{"compound": "Ba2Au6ZnBi", "space_group": "C2/m", "method": "DFT (r2SCAN)", "Bader partial charge averaged over Ba sites [e]": 1.40, "Bader partial charge averaged over Au sites [e]": -0.54, "Bader partial charge averaged over Zn sites [e]": 0.49, "Bader partial charge averaged over Bi sites [e]": -0.04}
{"compound": "cubic MoZn3", "space_group": "Pm-3m", "method": "DFT (r2SCAN)", "ε_2^inter(0.5 eV)": 15, "ε_2^inter(0.75 eV)": 12, "ε_2^inter(1 eV)": 10, "ε_2^inter(1.25 eV)": 8.8, "ε_2^inter(1.5 eV)": 9.1, "ε_2^inter(2 eV)": 11}
{"compound": "orthorhombic Tl2AgZnBr5", "space_group": "Cmc2_1", "method": "r2SCAN+rVV10", "ΔE_f [eV atom⁻¹]": -0.9}
{"compound": "ScNbMn4", "space_group": "R3m", "method": "DFT (r2SCAN)", "plasma frequency [eV]": 3.03, "root-mean-square Fermi velocity [×10⁵ m/s]": 2.68, "electrical resistivity times electron MFP [×10⁻¹⁶ Ω m²]": 15.8, "smallest principal plasma frequency [eV]": 2.98, "Drude plasma energy (maximum over directions) [eV]": 3.05, "resistivity scaling figure of merit ρλ for the best axis [×10⁻¹⁶ Ω m²]": 15.3}
{"compound": "Cs2Ag2SeS", "space_group": "P21/m", "method": "r2SCAN+rVV10", "volume per atom [A^3/atom]": 40}
{"compound": "Cs2NaGdAt6", "space_group": "Fm-3m", "method": "r2SCAN+rVV10", "magnetization [T]": 0.17}
{"compound": "tetragonal CaAu2AlSi", "space_group": "I-4m2", "method": "DFT (r2SCAN)", "occupation n_5d per Au atom": 9.6, "occupied Au 5d band center relative to the Fermi level [eV]": -5.63, "occupation n_3p per Al atom": 2.4, "occupied Al 3p band center relative to the Fermi level [eV]": -4.00, "occupation n_3p per Si atom": 3.2, "occupied Si 3p band center relative to the Fermi level [eV]": -3.80}
{"compound": "monoclinic Zn2NiIrO6", "space_group": "P2_1/c", "method": "hybrid DFT (HSE06)", "computed bandgap energy [eV]": 1.4}